Computed values

[DD-PBE0 on HSE06 geometries] alpha-quartz SiO2 (P3221), C_O, charge 0, spin 1, about C1 symmetry, nucleus: O with 2 Si at 1.61 Å, 3.3 Å from the atom with the most spin: a_iso(¹⁷O) = -2.67 MHz, ¹⁷O anisotropic hfi parameter (A∥ − a)/2 = -0.75 MHz, electric quadrupole interaction constant eQV_zz/h of O-17 = -5.54 MHz, net spin within the atom's Voronoi cell = 0.012 electrons
[DFT-HSE06] rhombohedral InSe, P_i (remark: a lower state may be missing; this method missed its lab check): most positive thermodynamically stable charge state = 1 e, lowest thermodynamically stable charge state = -1 e
[rev-vdW-DF2] Al substituting for one Rh atom 4.5 Å beneath the stepped Rh(211) surface (remark: this method missed its lab check on pure metals): formation energy of substitutional Al on the Rh site (referenced to the elemental solids) = -1.64 eV
[DFT-r2SCAN] cubic WN (Pm-3m), Si_W (remark: not checked against measurements): dissolution energy of Si with elemental bulk Si and W as reference states = 2.49 eV
[LAK on r2SCAN geometries] amorphous InGaZnO4 quenched at 3 K/ps, O atom (bonded to 3 In and 1 Zn; 3.46 Å from the defect) at an O vacancy (charge 0; the missing O was bonded to 1 In, 1 Ga and 2 Zn; nearest metals Ga at 1.6 Å, Zn at 1.9 Å, Zn at 2.5 Å, In at 2.5 Å and Ga at 3.5 Å) (remark: such values missed their lab check; a learned potential made the glass; the sign means little, as η is near 1): ¹⁷O quadrupole coupling C_Q (eQV_zz/h) = 1.84 MHz
[r2SCAN+rVV10//rev-vdW-DF2] atomic N adlayer on Si-terminated hexagonal MoSi2(10-11), in-plane cell area 1.07 nm² (remark: not checked against measurements; the surface itself rearranges): average formation energy per adsorbate at a coverage of 14.1 nm⁻², relative to gas-phase N2 = -1.17 eV
[r2SCAN molecular dynamics] chlorinated monoclinic HfO2(-111), with 2.3 terminal Cl and 6.9 bridging Cl per nm², one impact of a neutral 25 eV Ar atom, incident along the normal, aimed at a point 0.1 Å from the highest atom, which is Cl, on a line that passes 0.07 Å from Cl 2.1 Å above the top and 0.70 Å from Hf 0.2 Å below the top, slab at 0 K, depths below the host's highest atom, negative above it (remark: one trajectory, not a mean): slab KE at t = 78.6 fs = 10.60 eV, slab KE at t = 115.4 fs = 9.81 eV, slab KE at t = 154.4 fs = 9.66 eV, slab KE at t = 193.4 fs = 7.85 eV, slab KE at t = 235.4 fs = 9.24 eV, slab KE at t = 319.4 fs = 8.05 eV
[r2SCAN+rVV10] clean Si(001)-2×1, with its top layer of Ge, reaction Pb (adatom) + Ge (top layer) → Pb (top layer) + Ge (adatom) (incorporation of an adatom), in-plane supercell area of 2.36 nm²: change in the cell's outward dipole (with Pb in the top layer, and the Ge atom that it displaced as an adatom nearby, from the slab with Pb as an adatom) = -0.07 e Å
[ωB97M-V//ωB97X-D3(BJ)] gaseous ZrH3(SH), name: trihydrido(sulfanyl)zirconium: cation relaxation energy (E_rearranged − E_neutral geometry) = -2.40 eV, ΔE_relax (anion, neutral geometry → anion geometry) = -0.35 eV
[DFT-PBEsol] polar Pca2₁ phase of Hf0.5Zr0.5O2 with 3.12 cat.% Mg and compensating vacancies on 1.56% of O sites, biaxially strained (-1%) (111) film, single Zr16Hf15MgO63 SQS, coherent polarization reversal by exchange of the polar and nonpolar spacer layers (remark: the same calculation in r2SCAN+rVV10 missed its lab check; real films switch at far lower fields): E_c (intrinsic, max. path slope, forward) = 10.8 MV/cm, ideal coercive field from the steepest point of the switching energy profile, backward = 8.6 MV/cm
[B3LYP-D4/C-PCM] the intermediate in the aqueous cleavage of the Si-N bond of Si(OH)3-NHCH3 (a cluster model of SiCN) by HF2⁻, 3 further explicit waters, etchant at 1 mol/L, associative path; at this point: adduct: length of the Si–N bond to the leaving group = 1.981 Å, new Si–F bond length = 1.714 Å, angle of the new bond relative to the bond to the leaving group = 178 degrees
[r2SCAN+rVV10] tetragonal Hf0.5Zr0.5O2 (P42/nmc) whose cation sites are 6.25% Gd and 3.12% Ce and whose O sites are 1.56% vacant for charge compensation, fully relaxed, single Zr15Hf14Gd2CeO63 SQS: average Bader charge per Gd atom = 2.22 e, average Bader charge per Hf atom = 2.73 e, average Bader charge per Zr atom = 2.70 e, average Bader charge per Ce atom = 2.42 e, average Bader charge per O atom = -1.36 e
[LDA + Landauer transport] manganese substituted for nickel at the (110) twin boundary in MnP-structured NiSi, segregant areal density 2.94 nm^-2 (remark: the same calculation in r2SCAN missed its lab check on pure metals' clean boundaries; the functionals differ widely on the added resistance; what a magnetic solute adds depends strongly on the functional; the functionals differ on the solute's moment; may not be converged): ΔRA relative to the clean boundary = 0.6 fΩ m², RA = 1.74 fΩ m², electron reflection coefficient R (mean) = 51.8 %, area-normalised Landauer conductance, G/A = 0.2982 ×10¹⁵ S/m²
[scalar-relativistic r2SCAN] isolated neutral S–Tl diatomic system, lowest state found, E_int/V_nn, with V_nn the nuclear repulsion energy (remark: not checked against measurements; lacks spin-orbit coupling, which matters here): V(r)/[Z₁Z₂e²/(4πε₀r)] at a separation of 1 Å = 0.00788, V(r)/[Z₁Z₂e²/(4πε₀r)] at a separation of 1.1 Å = 0.00557, V(r)/[Z₁Z₂e²/(4πε₀r)] at a separation of 1.2 Å = 0.00394, V(r)/[Z₁Z₂e²/(4πε₀r)] at a separation of 1.3 Å = 0.00276, V(r)/[Z₁Z₂e²/(4πε₀r)] at a separation of 1.4 Å = 0.00189, V(r)/[Z₁Z₂e²/(4πε₀r)] at a separation of 1.5 Å = 0.00123
[DFT-r2SCAN] wurtzite BeO, H_i: Bader charge on H for defect charge state q = +1 = 0.57 e, Bader charge on H for defect charge state q = -1 = -0.84 e
[HSE06 on r2SCAN+rVV10 geometries] polar orthorhombic (Pca21) ZrO2 with Ti on 6.25% of the cation sites, clamped to the polar phase's (111) plane at -3% biaxial strain, in its own lowest orientation, one quasi-random Zr30Ti2O64 cell (remark: not checked against measurements): top of the occupied states relative to that of the polar orthorhombic Pca2_1 film, anion-aligned = 0.00 eV, lowest unoccupied level relative to that of the polar Pca21 film, aligned at the anions = 0.00 eV
[DFT-HSE06] ZB GaAs, interstitial Ge diffusion, path: the lowest for long-range travel, charge +2 (remark: the same calculation in r2SCAN missed its lab check): volume of migration, defined as +∂E_m/∂p = 9.1 Å3, lowest slope of migration energy vs. tensile biaxial strain in the (001) plane among hop orientations = -53 meV/%, strain derivative of the migration barrier for biaxial strain in the (001) plane (tensile positive), maximum over orientations = -34 meV/%, min. dE_m/dε over orientations (uniaxial stress ∥ [110], tensile ε > 0) = -70 meV/%, upper limit over orientations of the slope of hopping barrier versus tensile strain, uniaxial loading along [110] = 18 meV/%
[RPBE + transition-state theory with r2SCAN vibrations] tetragonal W5Si3 (I4/mcm), off-stoichiometric, +0.2 at.% Si (remark: the same calculation in r2SCAN missed its lab check on diffusion in compounds; leaves out a mechanism that could be faster; a lower path may exist): in-plane (basal) diffusion activation energy Q at 300 °C for net transport of entire formula units (not tracer diffusion) = 4.73 eV, log10 D of whole formula units (D in cm²/s, net transport, not tracer) at 100 °C, perpendicular to the c axis = -65.8, log10 D of whole formula units (D in cm²/s, net transport, not tracer) at 300 °C, perpendicular to the c axis = -43.5, log10 D of whole formula units (D in cm²/s, net transport, not tracer) at 400 °C, perpendicular to the c axis = -37.3
[r2SCAN+rVV10//rev-vdW-DF2] the reaction MoOBr2* → MoBr2* + O* on Si-terminated Mo5Si3(110) (remark: this method puts whole depositions too far uphill): reaction energy E_rxn, non-interacting separate adsorbates = -0.80 eV
[r2SCAN+rVV10] a shorted capacitor of polar (Pca21) Hf0.5Zr0.5O2 (001) between Ti-ended TiB2(0001) electrodes, 8 cation planes thick, ordered alloy, AlB2-type TiB2 strained to fit the film, abrupt single-domain model, polarization counted from cubic fluorite, at the interface that the polarization points toward (remark: not checked against measurements; the film reconstructed here): areal density of Zr(film)–Ti(electrode) contacts = 13.9 per nm², smallest interatomic separation between film-side Zr and electrode-side Ti = 2.89 Å, average Zr(film)–Ti(electrode) contact distance = 3.27 Å
[a collision-limit estimate on r2SCAN-D4//PBE0-D3(BJ) with Lindemann falloff] gas-phase reaction Ru(dmbd)(CO)3 → Ru(CO)3 + dmbd, dmbd: 2,3-dimethylbutadiene (remark: not checked against measurements): log10 of the upper limit to the rate constant in s⁻¹ at 300 °C in 100 Pa of N2 = -4.8
[DFT-HSE06] near-interface oxygen vacancy at SiO2/4H-SiC(11-20), site in the amorphous SiO2 film, 4.0 Å off interface 2, CN = 2 (Si) (remark: one site in one model; not converged with the cell's size; this method missed its lab check): disproportionation energy U_eff for 2 D^q → D^(q+1) + D^(q−1), q = +1 = -0.79 eV
[optB86b-vdW on r2SCAN geometries] trigonal W2C (P-31m), V_W migration, diffusion of the material's own atoms (remark: not checked against measurements; activation energies built on it missed their lab check): migration energy along [001] = 2.64 eV, upper-bound activation energy for migration in three dimensions = 2.89 eV
[DFT-r2SCAN] D513 Cu2Al3(11-20) roughened by 0.5 monolayer of its own atoms on random lattice sites, configurational average (2 samples), supercell area A = 142 Å² (remark: not checked against measurements; a wider cell would probably scatter more): k∥-conserving fraction of electron reflection = 0.47, fraction of electron reflection that is interband = 0.30